Computed values

Li2Fe3O5 (space group Pnna), transition: Néel | r2SCAN+U fit to orders | Néel temperature in the mean-field approximation from a fit to the energies of magnetic configurations: 972 K | Curie–Weiss temperature Θ_CW from exchange parameters fitted to magnetic orderings: -920 K | magnon band width W_mag (fit to spin configurations): 118 meV | spin-wave velocity (total-energy mapping): 27.0 km s⁻¹
Y-Co-Ni compound Y2CoNi (space group I41md, tetragonal), transition: Néel | r2SCAN fit to orders | Néel temperature in the mean-field approximation from a fit to the energies of magnetic configurations: 536 K | Curie–Weiss temperature Θ_CW from exchange parameters fitted to magnetic orderings: 367 K | magnon band width W_mag (fit to spin configurations): 562 meV | spin-wave velocity (total-energy mapping): 63.6 km s⁻¹
gold chromium sulfide (AuCrS2) (space group P63/mmc, hexagonal), transition: Néel | r2SCAN fit to orders | Néel temperature in the mean-field approximation from a fit to the energies of magnetic configurations: 141 K | Curie–Weiss temperature Θ_CW from exchange parameters fitted to magnetic orderings: 79 K | magnon band width W_mag (fit to spin configurations): 39 meV | spin-wave velocity (total-energy mapping): 5.8 km s⁻¹